ligand-exchange intermediate for Rh(CH3)3F3(g) + Al(CH3)3(g) → Rh(CH3)4F2(g) + Al(CH3)2F(g), doublet, whose only reacting bonds are the old Al-C and the new Al-F, off the path
functional: ωB97X-D3(BJ)
Rh–F separation for the bond that undergoes scission in the reaction: 3.48 Å
Mayer bond index of the Rh-F bond that the reaction cleaves: 0.00
Al–C separation for the bond that undergoes scission in the reaction: 2.36 Å
Mayer bond index of the Al-C bond that the reaction cleaves: 0.45
Rh-C bond distance (bond that forms during the reaction): 4.62 Å
Rh-C MBO (bond formed on reaction): 0.00

activated complex through which Rh(CH3)F5 and Al(CH3)3 exchange ligands in the gas phase to form Rh(CH3)2F4 and Al(CH3)2F, quartet path, step 2 of 2
functional: ωB97X-D3(BJ)
Rh–F separation for the bond that undergoes scission in the reaction: 2.70 Å
Mayer bond index of the Rh-F bond that the reaction cleaves: 0.12
Al–C separation for the bond that undergoes scission in the reaction: 4.23 Å
Mayer bond index of the Al-C bond that the reaction cleaves: 0.00
Rh-C bond distance (bond that forms during the reaction): 2.88 Å
Rh-C MBO (bond formed on reaction): 0.23

ligand redistribution RhF6(g) + SiH(CH3)3(g) → RhHF5(g) + SiF(CH3)3(g)
functional: ωB97X-D3(BJ)
Rh–F bond distance (reacting bond, first reactant): 1.81 Å
Mayer bond order in reactant 1 of the Rh–F bond involved in the reaction: 0.90
atomic charge of Rh in the first reactant from Hirshfeld population analysis: 1.05 e
length of the reacting Si–H bond in the second reactant: 1.49 Å
BO_Mayer(Si–H) of the reacting bond in reactant 2: 0.94
Hirshfeld charge of the silicon atom in the second reactant: 0.36 e